TlBi (space group #221) by r2SCAN meta-GGA -> density 11.13 g/cm³, cohesive energy 2.06 eV/atom, states at Fermi level 0.582 per eV per atom
SrMgP2Se6 (space group #7) by r²SCAN+rVV10 -> calculated least direct gap 2.61 eV
TaB4 (tantalum tetraboride) (space group #127) by DFT (PBE) -> volume 9.4 Å³ per atom
SbPO2F4 (space group #4) by r²SCAN+D4 -> magnetic moment 0.00 μB per atom
BaB6 (barium hexaboride) (space group #221) by r2SCAN meta-GGA -> bulk modulus 150 GPa
Ni2BeGaGe (space group #156) by r2SCAN meta-GGA -> shear modulus 81 GPa, Young's modulus 206 GPa
CeOsIr (space group #74) by r2SCAN meta-GGA -> formation energy -0.53 eV per atom
PtAl3 (space group #223) by DFT (PBE) -> formation energy -0.51 eV per atom
Ta3CAs (space group Cmcm) by DFT (PBE) -> magnetic moment 0.00 μB per atom
SiAs2S4 (space group #113) by r²SCAN+rVV10 -> magnetic moment 0.00 μB per atom
D03 YMg3 by DFT (PBEsol) -> formation energy -0.09 eV per atom
GaIrO4 (space group #109) by r2SCAN meta-GGA -> density 8.75 g/cm³, energy above competing phases -6 meV/atom, cohesive energy 4.91 eV/atom, states at Fermi level 0.13 per eV per atom